Calculated properties

V_S–N complex near the a-HfO$_{2}$/1L-MoS$_{2}$ interface, d = 1.5 Å from interface 1 into ML MoS$_{2}$
functional: r2SCAN+rVV10
remark: one site in one model; a nearby site is lower; a lower state of another sort isn't counted; a broken-symmetry spin state; not checked against measurements
N binding energy at fixed charge state q = -1 (free-atom reference, positive = bound): 6.53 eV
E$_{bind}$ (free N atom reference, >0 = bound), E$_{F}$ = E$_{CBM}$ of single-layer MoS$_{2}$: 6.53 eV

cyclo[C(CH$_{2}$CH$_{3}$)CH$_{2}$CH$_{2}$CH$_{2}$CH$_{2}$](ads) → cyclo[C(CH$_{2}$CH$_{3}$)CH$_{2}$CH$_{2}$CH$_{2}$CH](ads) + H(ads) over Al-terminated Ni$_{2}$Al$_{3}$ (10$\bar{1}$1)
functional: rev-vdW-DF2
remark: this method missed its lab check
forward activation barrier from the adsorbed reactant: 1.07 eV

zincblende AlAs in F$\bar{4}$3m, cubic, chromium on the aluminum site ($\mathrm{Cr_{Al}}$), net magnetization 3 μB (q = 0), 4 μB (q = -1)
functional: HSE06
remark: such barriers missed their lab check, and real ones can be far lower
activation barrier for capture of an electron at charge 0, Marcus model: 1.10 eV
E$_{b}$ (Marcus), hole capture, q = -1: 0.84 eV

fully Cl-covered Si(111) (one terminal Cl per top Si), F atom (bonded to Si of the surface; F-surface Si 1.60 Å) of reacted F2 (split into 2 × F (on Si)), 0.87 nm⁻² coverage
functional: PBEsol ΔSCF on r2SCAN+rVV10 geometries
remark: other products may be lower
binding energy E$_{b}$ of the fluorine 1s level with respect to the vacuum level of the surface without adsorbates (calibrated to one measured line): 690.44 eV